Si3Ge (P-4m2) doped with boron to 7.5×10²⁰ cm⁻³ (6.25% of the germanium sites), ordered alloy, periodic array of neutral dopants, at the undoped r2SCAN lattice, no spin-orbit coupling by r2SCAN meta-GGA (remark: the same calculation in HSE06 missed its lab check) => calculated host band gap change from the same number of free holes alone (jellium countercharge, no dopant atoms) 0.016 eV, optical effective mass of the undoped host with the same number of holes in a jellium background 0.345 m₀, unscreened plasma energy of the pristine host with as many holes and a uniform compensating background charge 1.74 eV
F-43m GaAs containing 3.4×10²⁰ cm⁻³ of Te_As defects (1.56% of As sites), periodic array of neutral dopants, at the undoped r2SCAN lattice, no spin-orbit coupling by TASK on r²SCAN geometries (remark: the same calculation in HSE06 missed its lab check) => calculated change in E_g on adding as many electrons to the undoped host in jellium -0.006 eV
Si3Ge (P-4m2) with Ga on 6.25% of the Ge sites (7.5×10²⁰ cm⁻³), ordered alloy, periodic array of neutral dopants, at the undoped r2SCAN lattice, no spin-orbit coupling by HSE06 on r²SCAN geometries (remark: this method missed its lab check) => calculated host band gap change from the same number of free holes alone (jellium countercharge, no dopant atoms) -0.022 eV, optical effective mass of the undoped host with the same number of holes in a jellium background 0.343 m₀, unscreened plasma energy of the pristine host with as many holes and a uniform compensating background charge 1.74 eV
ZnO in the P63mc structure containing 8.8×10²⁰ silicon impurities per cubic centimeter on 2.08% of the zinc lattice positions, periodic array of neutral dopants, at the undoped r2SCAN lattice, no spin-orbit coupling by LAK on r²SCAN geometries (remark: the same calculation in HSE06 missed its lab check) => calculated change in E_g on adding as many electrons to the undoped host in jellium -0.015 eV, optical band gap widening (undoped host, same electron concentration, jellium background) 1.605 eV, conductivity effective mass of the undoped host with an equal electron concentration in jellium 0.519 m₀, Drude plasma frequency of the pristine host with the same electron concentration and a uniform compensating background 2.16 eV
Te-site-doped 2H-MoTe2 (P63/mmc) with an atomic ratio As/(Te + As) of 2.08% (5.4×10²⁰ cm⁻³), bulk layered crystal, periodic array of neutral dopants, at the undoped r2SCAN+rVV10 lattice, no spin-orbit coupling by LAK on r²SCAN+rVV10 geometries (remark: the same calculation in HSE06 missed its lab check) => calculated host band gap change from the same number of free holes alone (jellium countercharge, no dopant atoms) -0.001 eV
F-doped β-Ga2O3 (C2/m, 5.56% of O sites substituted, 3.2×10²¹ cm⁻³), periodic array of neutral dopants, site beside 3 Ga (1 of them tetrahedral), at the undoped r2SCAN lattice, site symmetry m, no spin-orbit coupling by r2SCAN meta-GGA (remark: the same calculation in HSE06 missed its lab check; another form is close in energy, and other methods may prefer it) => calculated change in E_g on adding as many electrons to the undoped host in jellium -0.043 eV, optical band gap widening (undoped host, same electron concentration, jellium background) 1.880 eV, conductivity effective mass of the undoped host with an equal electron concentration in jellium 0.591 m₀, Drude plasma frequency of the pristine host with the same electron concentration and a uniform compensating background 2.72 eV
Al-substituted 4H-SiC (P63mc, 2.08% of Si atoms replaced, dopant density 1.0×10²¹ cm⁻³), periodic array of neutral dopants, site beside 4 C (hexagonal), at the undoped r2SCAN lattice, site symmetry 3m, no spin-orbit coupling by HSE06 on r²SCAN geometries (remark: this method missed its lab check; another form is close in energy, and other methods may prefer it) => calculated host band gap change from the same number of free holes alone (jellium countercharge, no dopant atoms) -0.030 eV, optical effective mass of the undoped host with the same number of holes in a jellium background 0.986 m₀, unscreened plasma energy of the pristine host with as many holes and a uniform compensating background charge 1.19 eV
heavily phosphorus-doped 3C-SiC (F-43m, doping concentration 1.8×10²¹ cm⁻³, 3.7% Si-site substitution), periodic array of neutral dopants, at the undoped r2SCAN lattice, no spin-orbit coupling by HSE06 on r²SCAN geometries (remark: this method missed its lab check) => calculated change in E_g on adding as many electrons to the undoped host in jellium -0.076 eV, conductivity effective mass of the undoped host with an equal electron concentration in jellium 0.363 m₀, Drude plasma frequency of the pristine host with the same electron concentration and a uniform compensating background 2.61 eV
arsenic-doped germanium (Fd-3m) with a substitutional dopant concentration of 6.8×10²⁰ cm⁻³ (1.56 at.%), periodic array of neutral dopants, at the undoped r2SCAN lattice, no spin-orbit coupling, conduction band edge taken at L by LAK on r²SCAN geometries (remark: the same calculation in HSE06 missed its lab check) => calculated change in E_g on adding as many electrons to the undoped host in jellium -0.007 eV
ZnO in the P63mc structure containing 5.9×10²⁰ zirconium impurities per cubic centimeter on 1.39% of the zinc lattice positions, periodic array of neutral dopants, at the undoped r2SCAN lattice, no spin-orbit coupling by LAK on r²SCAN geometries (remark: the same calculation in HSE06 missed its lab check) => calculated change in E_g on adding as many electrons to the undoped host in jellium -0.009 eV, optical band gap widening (undoped host, same electron concentration, jellium background) 1.314 eV, conductivity effective mass of the undoped host with an equal electron concentration in jellium 0.469 m₀, Drude plasma frequency of the pristine host with the same electron concentration and a uniform compensating background 1.86 eV
F-43m GaAs containing 6.9×10²⁰ cm⁻³ of Cd_Ga defects (3.12% of Ga sites), periodic array of neutral dopants, at the undoped r2SCAN lattice, no spin-orbit coupling by r2SCAN meta-GGA (remark: the same calculation in HSE06 missed its lab check) => calculated host band gap change from the same number of free holes alone (jellium countercharge, no dopant atoms) 0.006 eV, optical bandgap increase of the undoped host with as many holes in a homogeneous neutralizing background 0.422 eV, optical effective mass of the undoped host with the same number of holes in a jellium background 0.411 m₀, unscreened plasma energy of the pristine host with as many holes and a uniform compensating background charge 1.52 eV
SiGe (F-43m) with In on 0.926% of the Ge sites (2.2×10²⁰ cm⁻³), ordered alloy, periodic array of neutral dopants, at the undoped r2SCAN lattice, no spin-orbit coupling by r2SCAN meta-GGA (remark: the same calculation in HSE06 missed its lab check) => calculated host band gap change from the same number of free holes alone (jellium countercharge, no dopant atoms) 0.005 eV, optical effective mass of the undoped host with the same number of holes in a jellium background 0.288 m₀, unscreened plasma energy of the pristine host with as many holes and a uniform compensating background charge 1.02 eV
F-43m GaAs containing 3.4×10²⁰ cm⁻³ of Ge_Ga defects (1.56% of Ga sites), periodic array of neutral dopants, at the undoped r2SCAN lattice, no spin-orbit coupling by TASK on r²SCAN geometries (remark: the same calculation in HSE06 missed its lab check) => calculated change in E_g on adding as many electrons to the undoped host in jellium -0.006 eV
P-substituted 4H-SiC (P63mc, 2.08% of C atoms replaced, dopant density 1.0×10²¹ cm⁻³), periodic array of neutral dopants, site beside 4 Si (hexagonal), at the undoped r2SCAN lattice, site symmetry 3m, no spin-orbit coupling by LAK on r²SCAN geometries (remark: the same calculation in HSE06 missed its lab check; another form is close in energy, and other methods may prefer it) => calculated change in E_g on adding as many electrons to the undoped host in jellium -0.025 eV, conductivity effective mass of the undoped host with an equal electron concentration in jellium 0.441 m₀, Drude plasma frequency of the pristine host with the same electron concentration and a uniform compensating background 1.77 eV
Ti-doped InGaZnO4 (R3m, 4% of Ga sites, 4.9×10²⁰ cm⁻³), crystal with Ga and Zn in separate layers, periodic array of neutral dopants, at the undoped r2SCAN lattice, no spin-orbit coupling by TASK on r²SCAN geometries (remark: the same calculation in HSE06 missed its lab check) => calculated change in E_g on adding as many electrons to the undoped host in jellium -0.011 eV, optical band gap widening (undoped host, same electron concentration, jellium background) 0.714 eV, conductivity effective mass of the undoped host with an equal electron concentration in jellium 0.367 m₀, Drude plasma frequency of the pristine host with the same electron concentration and a uniform compensating background 1.36 eV
F-43m SiGe containing 8.7×10²⁰ cm⁻³ of In_Si defects (3.7% of Si sites), ordered alloy, periodic array of neutral dopants, at the undoped r2SCAN lattice, no spin-orbit coupling by r2SCAN meta-GGA (remark: the same calculation in HSE06 missed its lab check) => calculated host band gap change from the same number of free holes alone (jellium countercharge, no dopant atoms) 0.019 eV, optical effective mass of the undoped host with the same number of holes in a jellium background 0.326 m₀, unscreened plasma energy of the pristine host with as many holes and a uniform compensating background charge 1.92 eV
F-43m SiGe containing 7.3×10²⁰ cm⁻³ of Sb_Ge defects (3.12% of Ge sites), ordered alloy, periodic array of neutral dopants, at the undoped r2SCAN lattice, no spin-orbit coupling by r2SCAN meta-GGA (remark: the same calculation in HSE06 missed its lab check) => calculated change in E_g on adding as many electrons to the undoped host in jellium -0.008 eV, conductivity effective mass of the undoped host with an equal electron concentration in jellium 0.369 m₀, Drude plasma frequency of the pristine host with the same electron concentration and a uniform compensating background 1.65 eV
Si3Ge (P-4m2) doped with aluminum to 7.5×10²⁰ cm⁻³ (2.08% of the silicon sites), ordered alloy, periodic array of neutral dopants, site beside 2 Si and 2 Ge, at the undoped r2SCAN lattice, site symmetry mm2, no spin-orbit coupling by r2SCAN meta-GGA (remark: the same calculation in HSE06 missed its lab check; another form is close in energy, and other methods may prefer it) => calculated host band gap change from the same number of free holes alone (jellium countercharge, no dopant atoms) 0.016 eV, optical effective mass of the undoped host with the same number of holes in a jellium background 0.345 m₀, unscreened plasma energy of the pristine host with as many holes and a uniform compensating background charge 1.74 eV
InP (F-43m) with Mg on 3.7% of the In sites (7.3×10²⁰ cm⁻³), periodic array of neutral dopants, at the undoped r2SCAN+rVV10 lattice, no spin-orbit coupling by TASK on r²SCAN geometries (remark: the same calculation in HSE06 missed its lab check) => calculated host band gap change from the same number of free holes alone (jellium countercharge, no dopant atoms) 0.017 eV, optical bandgap increase of the undoped host with as many holes in a homogeneous neutralizing background 0.385 eV, optical effective mass of the undoped host with the same number of holes in a jellium background 0.503 m₀, unscreened plasma energy of the pristine host with as many holes and a uniform compensating background charge 1.41 eV
bismuth-doped silicon (Fd-3m) with a substitutional dopant concentration of 3.9×10²⁰ cm⁻³ (0.781 at.%), periodic array of neutral dopants, at the undoped r2SCAN lattice, no spin-orbit coupling by HSE06 on r²SCAN geometries (remark: this method missed its lab check) => calculated change in E_g on adding as many electrons to the undoped host in jellium -0.014 eV, conductivity effective mass of the undoped host with an equal electron concentration in jellium 0.332 m₀, Drude plasma frequency of the pristine host with the same electron concentration and a uniform compensating background 1.27 eV
In2O3:Si (Ia-3, [Si] = 9.5×10²⁰ cm⁻³, 3.12% of In sites), periodic array of neutral dopants, site beside 6 O, at the undoped r2SCAN lattice, site symmetry -3, no spin-orbit coupling by LAK on r²SCAN geometries (remark: the same calculation in HSE06 missed its lab check; another form is close in energy, and other methods may prefer it) => calculated change in E_g on adding as many electrons to the undoped host in jellium -0.006 eV, optical band gap widening (undoped host, same electron concentration, jellium background) 1.180 eV, conductivity effective mass of the undoped host with an equal electron concentration in jellium 0.392 m₀, Drude plasma frequency of the pristine host with the same electron concentration and a uniform compensating background 1.83 eV
ZnO in the P63mc structure containing 8.8×10²⁰ germanium impurities per cubic centimeter on 2.08% of the zinc lattice positions, periodic array of neutral dopants, at the undoped r2SCAN lattice, no spin-orbit coupling by TASK on r²SCAN geometries (remark: the same calculation in HSE06 missed its lab check) => calculated change in E_g on adding as many electrons to the undoped host in jellium -0.093 eV, optical band gap widening (undoped host, same electron concentration, jellium background) 1.509 eV, conductivity effective mass of the undoped host with an equal electron concentration in jellium 0.503 m₀, Drude plasma frequency of the pristine host with the same electron concentration and a uniform compensating background 2.20 eV
In2O3 (Ia-3) with Zr on 3.12% of the In sites (9.5×10²⁰ cm⁻³), periodic array of neutral dopants, site beside 6 O, at the undoped r2SCAN lattice, site symmetry 2, no spin-orbit coupling by TASK on r²SCAN geometries (remark: the same calculation in HSE06 missed its lab check; another form is close in energy, and other methods may prefer it) => calculated change in E_g on adding as many electrons to the undoped host in jellium -0.053 eV, optical band gap widening (undoped host, same electron concentration, jellium background) 1.084 eV, conductivity effective mass of the undoped host with an equal electron concentration in jellium 0.395 m₀, Drude plasma frequency of the pristine host with the same electron concentration and a uniform compensating background 1.83 eV
Si3Ge (P-4m2) doped with indium to 1.9×10²⁰ cm⁻³ (1.56% of the germanium sites), ordered alloy, periodic array of neutral dopants, at the undoped r2SCAN lattice, no spin-orbit coupling by TASK on r²SCAN geometries (remark: the same calculation in HSE06 missed its lab check) => calculated host band gap change from the same number of free holes alone (jellium countercharge, no dopant atoms) 0.004 eV, optical effective mass of the undoped host with the same number of holes in a jellium background 0.287 m₀, unscreened plasma energy of the pristine host with as many holes and a uniform compensating background charge 0.952 eV
Si-doped β-Ga2O3 (C2/m, 4.17% of Ga sites substituted, 1.6×10²¹ cm⁻³), periodic array of neutral dopants, site beside 4 O, at the undoped r2SCAN lattice, site symmetry m, no spin-orbit coupling by HSE06 on r²SCAN geometries (remark: this method missed its lab check) => calculated change in E_g on adding as many electrons to the undoped host in jellium -0.168 eV, optical band gap widening (undoped host, same electron concentration, jellium background) 1.290 eV, conductivity effective mass of the undoped host with an equal electron concentration in jellium 0.450 m₀, Drude plasma frequency of the pristine host with the same electron concentration and a uniform compensating background 2.20 eV
heavily tellurium-doped 3C-SiC (F-43m, doping concentration 3.0×10²¹ cm⁻³, 6.25% C-site substitution), periodic array of neutral dopants, at the undoped r2SCAN lattice, no spin-orbit coupling by LAK on r²SCAN geometries (remark: the same calculation in HSE06 missed its lab check) => calculated change in E_g on adding as many electrons to the undoped host in jellium -0.204 eV, conductivity effective mass of the undoped host with an equal electron concentration in jellium 0.457 m₀, Drude plasma frequency of the pristine host with the same electron concentration and a uniform compensating background 4.27 eV
2H-MoS2 (P63/mmc) with V on 12.5% of the Mo sites (2.3×10²¹ cm⁻³), bulk layered crystal, periodic array of neutral dopants, at the undoped r2SCAN+rVV10 lattice, no spin-orbit coupling by TASK on r²SCAN+rVV10 geometries (remark: the same calculation in HSE06 missed its lab check; the band edge that is followed isn't the host's outermost in this method) => calculated host band gap change from the same number of free holes alone (jellium countercharge, no dopant atoms) 0.017 eV
heavily boron-doped 3C-SiC (F-43m, doping concentration 3.0×10²¹ cm⁻³, 6.25% C-site substitution), periodic array of neutral dopants, at the undoped r2SCAN lattice, no spin-orbit coupling by HSE06 on r²SCAN geometries (remark: this method missed its lab check) => calculated host band gap change from the same number of free holes alone (jellium countercharge, no dopant atoms) -0.011 eV, optical effective mass of the undoped host with the same number of holes in a jellium background 0.692 m₀, unscreened plasma energy of the pristine host with as many holes and a uniform compensating background charge 2.46 eV
ZnO (space group P63mc) doped with 1.2×10²¹ cm⁻³ Nb (2.78% of the Zn sublattice), periodic array of neutral dopants, at the undoped r2SCAN lattice, site symmetry m, no spin-orbit coupling by LAK on r²SCAN geometries (remark: the same calculation in HSE06 missed its lab check; another form is close in energy, and other methods may prefer it) => calculated change in E_g on adding as many electrons to the undoped host in jellium -0.009 eV, optical band gap widening (undoped host, same electron concentration, jellium background) 1.313 eV, conductivity effective mass of the undoped host with an equal electron concentration in jellium 0.469 m₀, Drude plasma frequency of the pristine host with the same electron concentration and a uniform compensating background 1.86 eV
ZnO (P63mc) with Lu on 6.25% of the Zn sites (2.6×10²¹ cm⁻³), periodic array of neutral dopants, at the undoped r2SCAN lattice, no spin-orbit coupling by TASK on r²SCAN geometries (remark: the same calculation in HSE06 missed its lab check) => calculated change in E_g on adding as many electrons to the undoped host in jellium -0.145 eV, optical band gap widening (undoped host, same electron concentration, jellium background) 1.833 eV, conductivity effective mass of the undoped host with an equal electron concentration in jellium 0.556 m₀, Drude plasma frequency of the pristine host with the same electron concentration and a uniform compensating background 2.56 eV
Zr-doped InGaZnO4 (R3m, 4% of Ga sites, 4.9×10²⁰ cm⁻³), crystal with Ga and Zn in separate layers, periodic array of neutral dopants, at the undoped r2SCAN lattice, no spin-orbit coupling by LAK on r²SCAN geometries (remark: the same calculation in HSE06 missed its lab check) => calculated change in E_g on adding as many electrons to the undoped host in jellium 0.006 eV, optical band gap widening (undoped host, same electron concentration, jellium background) 0.773 eV, conductivity effective mass of the undoped host with an equal electron concentration in jellium 0.359 m₀, Drude plasma frequency of the pristine host with the same electron concentration and a uniform compensating background 1.37 eV
F-43m InP containing 6.1×10²⁰ cm⁻³ of Te_P defects (3.12% of P sites), periodic array of neutral dopants, at the undoped r2SCAN+rVV10 lattice, no spin-orbit coupling by r2SCAN meta-GGA (remark: the same calculation in HSE06 missed its lab check) => calculated change in E_g on adding as many electrons to the undoped host in jellium -0.010 eV